Calculated properties

With HSEsol, we obtain for the (001) surface of MgPd2As [Pnma] (11.2 Å film) a near-Fermi-level density of states (DOS, window half-width ≈ 0.2 eV) of 0.366 states/eV per atom. Calculations on Mo2W3 [R-3m, #166] with DFT (PBEsol) yield a near-Fermi-level density of states (DOS, window half-width ≈ 0.2 eV) of 0.492 states/eV per atom. With r2SCAN meta-GGA, we obtain for the (010) surface of AgIn2Ni [Imm2, #44] (10.8 Å film) (remark: doubtful: the cell's symmetry or starting geometry may have kept it from a lower structure) a near-Fermi-level density of states (DOS, window half-width ≈ 0.2 eV) of 0.434 states/eV per atom. With HISS, we obtain for the (110) surface of AlMnRh2 [Fm-3m, #225] (6.3 Å film) a near-Fermi-level density of states (DOS, window half-width ≈ 0.2 eV) of 0.294 states/eV per atom and a maximum spin magnetic moment on a single atom of 4.452 μ_B. With HISS, we obtain for La5SSe4 [I4/mmm, #139] a near-Fermi-level density of states (DOS, window half-width ≈ 0.2 eV) of 0.450 states/eV per atom. Calculations on the (110) surface of GeNi2SiTa2 [Pmc21, #26] (9.8 Å film) with HSE06 hybrid DFT yield a near-Fermi-level density of states (DOS, window half-width ≈ 0.2 eV) of 0.538 states/eV per atom. With DFT-LDA, we obtain for CuNi2Ru [P-6m2, #187] a near-Fermi-level density of states (DOS, window half-width ≈ 0.2 eV) of 1.035 states/eV per atom and a mean Fermi speed of 3.289 10⁵ m/s. With r²SCAN+rVV10, we obtain for the (110) surface of Co4Pt5Zn [P4/mmm, #123] (5.7 Å film) a near-Fermi-level density of states (DOS, window half-width ≈ 0.2 eV) of 0.720 states/eV per atom and a maximum spin magnetic moment on a single atom of 2.279 μ_B. With r2SCAN meta-GGA, we obtain for the (11-20) surface of BiC3Ti4 [R-3m, #166] (6.3 Å film) a near-Fermi-level density of states (DOS, window half-width ≈ 0.2 eV) of 0.646 states/eV per atom. With HSE06 hybrid DFT, we obtain for a (001)-oriented slab of Pd2Ta (about 12 Å thick, with Ni for the outermost Pd) a near-Fermi-level density of states (DOS, window half-width ≈ 0.2 eV) of 0.462 states/eV per atom. Calculations on the (11-20) surface of AgIn5Ni2Pd2 [P3m1, #156] (4.4 Å film) with optPBE-vdW yield a near-Fermi-level density of states (DOS, window half-width ≈ 0.2 eV) of 0.584 states/eV per atom. With HSE06 hybrid DFT, we obtain for the (110) surface of C5Ta3V2 [I4/mmm, #139] (6.5 Å film) a near-Fermi-level density of states (DOS, window half-width ≈ 0.2 eV) of 0.354 states/eV per atom. With DFT-LDA, we obtain for Ta2Ru [P4/mmm] a near-Fermi-level density of states (DOS, window half-width ≈ 0.2 eV) of 0.834 states/eV per atom. Calculations on InY2Zn [P4/mmm, #123] with vdW-DF-cx yield a near-Fermi-level density of states (DOS, window half-width ≈ 0.2 eV) of 0.747 states/eV per atom and a mean Fermi speed of 3.207 10⁵ m/s. With DFT-LDA, we obtain for the (10-10) surface of Al3La3Si2Zn [P-62m, #189] (18.7 Å film) a near-Fermi-level density of states (DOS, window half-width ≈ 0.2 eV) of 0.382 states/eV per atom. Calculations on the (100) surface of Ag3Cu [P4/nmm, #129] (4.3 Å film) with DFT (PBEsol) yield a near-Fermi-level density of states (DOS, window half-width ≈ 0.2 eV) of 0.287 states/eV per atom. With DFT (PBEsol), we obtain for C3Mo4 [R3m, #160] a near-Fermi-level density of states (DOS, window half-width ≈ 0.2 eV) of 0.531 states/eV per atom, an arithmetic mean of the Voigt and Reuss shear moduli of 129.6 GPa, a Young's modulus (Voigt–Reuss–Hill average) of 342.9 GPa, an elastic stiffness constant C11 of 510.2 GPa, an elastic stiffness constant C12 of 193.5 GPa and an elastic stiffness constant C13 of 243.8 GPa. With r2SCAN meta-GGA, we obtain for the (100) surface of Cu2GaY2 [Immm, #71] (6.2 Å film) a near-Fermi-level density of states (DOS, window half-width ≈ 0.2 eV) of 0.825 states/eV per atom. Calculations on the (111) surface of Pt3Yb [Pm-3m, #221] (9.3 Å film) with DFT (PBEsol) yield a near-Fermi-level density of states (DOS, window half-width ≈ 0.2 eV) of 4.667 states/eV per atom. Calculations on Mo2V5 [C2/m, #12] with DFT-LDA yield a near-Fermi-level density of states (DOS, window half-width ≈ 0.2 eV) of 1.196 states/eV per atom. With DFT-LDA, we obtain for the (100) surface of CePd2Si2 [I4/mmm, #139] (8.3 Å film) a near-Fermi-level density of states (DOS, window half-width ≈ 0.2 eV) of 2.216 states/eV per atom, a spin polarisation of the electronic states near the Fermi level of 52.92 % and a maximum spin magnetic moment on a single atom of 0.819 μ_B. With r²SCAN-L, we obtain for AgBaMg [P4/nmm, #129] a near-Fermi-level density of states (DOS, window half-width ≈ 0.2 eV) of 0.900 states/eV per atom. Calculations on a (001) film of SrPd5Bi2 (about 12 Å thick (on the ordered crystal's own axes), with Pb for the outermost Bi) with SCAN+rVV10 yield a near-Fermi-level density of states (DOS, window half-width ≈ 0.2 eV) of 0.789 states/eV per atom. With DFT (PBEsol), we obtain for the (110) surface of NbTiV [P4/nmm, #129] (8.9 Å film) a near-Fermi-level density of states (DOS, window half-width ≈ 0.2 eV) of 1.489 states/eV per atom. With HSE06 hybrid DFT, we obtain for the (11-20) surface of IrNiSrZn [R3m, #160] (6.3 Å film) a near-Fermi-level density of states (DOS, window half-width ≈ 0.2 eV) of 0.424 states/eV per atom. Calculations on the (100) surface of SrIrCoB2 [I-4m2] (3.7 Å film) with BEEF-vdW (remark: doubtful) yield a near-Fermi-level density of states (DOS, window half-width ≈ 0.2 eV) of 0.550 states/eV per atom. With PBEsol+SOC, we obtain for the (100) surface of FePdNi [I4mm] (6.5 Å film) a near-Fermi-level density of states (DOS, window half-width ≈ 0.2 eV) of 0.986 states/eV per atom, a maximum spin magnetic moment on a single atom of 3.021 μ_B and a maximum absolute m_orb over all atomic sites of 0.078 μ_B. With r²SCAN+rVV10, we obtain for GeScSe [P4/nmm, #129] a near-Fermi-level density of states (DOS, window half-width ≈ 0.2 eV) of 0.345 states/eV per atom. Calculations on the (100) surface of orthorhombic CuO2Sr (8.9 Å film) with DFT (PBEsol) yield a near-Fermi-level density of states (DOS, window half-width ≈ 0.2 eV) of 0.256 states/eV per atom. Calculations on a (110)-oriented slab of Ti2ZnZr3 (about 9 Å thick, with V for the outermost Ti) with DFT (PBEsol) yield a near-Fermi-level density of states (DOS, window half-width ≈ 0.2 eV) of 1.234 states/eV per atom. Calculations on the (11-20) surface of SrAu6Si [R-3m] (10.1 Å film) with BEEF-vdW yield a near-Fermi-level density of states (DOS, window half-width ≈ 0.2 eV) of 0.302 states/eV per atom. With DFT-LDA, we obtain for the (10-10) surface of IrScY [P-62m, #189] (18.3 Å film) a near-Fermi-level density of states (DOS, window half-width ≈ 0.2 eV) of 1.120 states/eV per atom.